Computed values

1. Bi1 Cd1 Cl6 Tl1 (P312): PBEsol hole conductivity effective mass (directional harmonic mean) 2.032 m₀, Hill shear modulus 5.74 GPa, Young's modulus (Voigt–Reuss–Hill average) 15.47 GPa, C$_{11}$ 32.84 GPa, C$_{12}$ 20.15 GPa
2. Br6 Ge1 Li2 Sn1 (R3): LDA hole conductivity effective mass (directional harmonic mean) 0.927 m₀
3. Al2 Se3 Te1 Zn1 (P1): r2SCAN (remark: doubtful) hole conductivity effective mass (directional harmonic mean) 0.909 m₀
4. Mg1 Mn3 S1 Te3 (C2): PBEsol (remark: doubtful) hole conductivity effective mass (directional harmonic mean) 1.242 m₀
5. BeCd4S2Se3 (R3m): PBEsol hole conductivity effective mass (directional harmonic mean) 0.258 m₀, Hill shear modulus 9.88 GPa, Young's modulus (Voigt–Reuss–Hill average) 28.03 GPa, C$_{11}$ 63.41 GPa, C$_{12}$ 54.56 GPa
6. As3 Ga2 In3 P2 (R3m): r2SCAN hole conductivity effective mass (directional harmonic mean) 0.093 m₀
7. Mg1 Pb2 S3 (Immm): TASK (remark: doubtful) hole conductivity effective mass (directional harmonic mean) 0.408 m₀
8. NiAs2 (C2/c): LDA (remark: doubtful: the gap is so narrow that the bands may be inverted) hole conductivity effective mass (directional harmonic mean) 0.421 m₀
9. Cu2AlInW4O16 (C2): HSEsol hole conductivity effective mass (directional harmonic mean) 3.628 m₀, Hill shear modulus 56.82 GPa, Young's modulus (Voigt–Reuss–Hill average) 150.2 GPa, highest Γ-point phonon frequency of the simulation cell 941.5 cm-1, CuInW$_{2}$O$_{8}$–CuAlW$_{2}$O$_{8}$ mixing energy (C2/c endmembers as reference) 12.79 meV atom⁻¹, VRH Poisson's ratio 0.322
10. Al1 Bi1 Cl6 (P312): r²SCAN+D3(BJ) hole conductivity effective mass (directional harmonic mean) 2.442 m₀
11. Hf1 O6 Si1 Zn2 (R3): MGGAC hole conductivity effective mass (directional harmonic mean) 2.945 m₀
12. PbLa2SnO6 (R3): r2SCAN hole conductivity effective mass (directional harmonic mean) 2.046 m₀, Hill shear modulus 34.51 GPa, Young's modulus (Voigt–Reuss–Hill average) 92.07 GPa, C$_{11}$ 201.5 GPa, C$_{12}$ 121.6 GPa
13. K1 Nb1 O2 (R3m): LDA (VWN) hole conductivity effective mass (directional harmonic mean) 0.536 m₀
14. K1 Li2 Se4 V1 (I$\bar{4}$2m): WC hole conductivity effective mass (directional harmonic mean) 0.641 m₀
15. Al2 Ga2 In1 P5 (R3m): PBEsol hole conductivity effective mass (directional harmonic mean) 0.302 m₀, Hill shear modulus 44.56 GPa, Young's modulus (Voigt–Reuss–Hill average) 113.0 GPa, C$_{11}$ 147.3 GPa, C$_{12}$ 50.50 GPa
16. CaAlSbO (P63mc): SOGGA11 hole conductivity effective mass (directional harmonic mean) 0.280 m₀
17. Ca1 Ga1 O6 Sb1 Sr1 (I$\bar{4}$): mBEEF (remark: doubtful) hole conductivity effective mass (directional harmonic mean) 1.458 m₀
18. Cd2AlBiO6 (R3): PBEsol (remark: doubtful) hole conductivity effective mass (directional harmonic mean) 2.513 m₀
19. Cs1 H2 Rb1 Te2 (Pm): r2SCAN hole conductivity effective mass (directional harmonic mean) 0.821 m₀
20. Ca5 S3 Se1 Te1 (Cm): WC hole conductivity effective mass (directional harmonic mean) 0.481 m₀
21. Hg1 K1 Rb1 Te1 (F$\bar{4}$3m): r2SCAN hole conductivity effective mass (directional harmonic mean) 0.663 m₀, median energy of optical transitions 3.427 eV
22. Ag1 Ba2 Br6 Li1 (R3): PBEsol (remark: doubtful) hole conductivity effective mass (directional harmonic mean) 1.340 m₀
23. Ga1 Na3 O8 P2 (C2/m): mTASK hole conductivity effective mass (directional harmonic mean) 1.867 m₀
24. Al3N2P (P31m): PBEsol hole conductivity effective mass (directional harmonic mean) 0.582 m₀, Hill shear modulus 74.82 GPa, Young's modulus (Voigt–Reuss–Hill average) 190.9 GPa, C$_{11}$ 249.7 GPa, C$_{12}$ 95.70 GPa
25. Sr2ZrTiN4 (P4mm): TASK hole conductivity effective mass (directional harmonic mean) 0.612 m₀
26. BeHgS2 (Cm): N12 hole conductivity effective mass (directional harmonic mean) 0.465 m₀
27. O6 Ra2 Sr1 W1 (C2/m): PBEsol (remark: doubtful) hole conductivity effective mass (directional harmonic mean) 3.653 m₀
28. CaMg5P4 (P-3m1): r²SCAN+SOC hole conductivity effective mass (directional harmonic mean) 0.361 m₀
29. Al3 As1 In1 Sb3 (Amm2): LDA (remark: doubtful: the gap is so narrow that the bands may be inverted) hole conductivity effective mass (directional harmonic mean) 0.105 m₀
30. Ge1 S4 Se6 Sn4 (P3m1): r²SCAN+D3(BJ) (remark: doubtful: the gap is so narrow that the bands may be inverted) hole conductivity effective mass (directional harmonic mean) 0.593 m₀
31. Cu2 Lu1 O2 Sc1 Te2 (P4mm): r2SCAN hole conductivity effective mass (directional harmonic mean) 0.450 m₀
32. Cd1 Pb2 Se1 Te2 (I$\bar{4}$m2): HSE06 (remark: doubtful) hole conductivity effective mass (directional harmonic mean) 1.180 m₀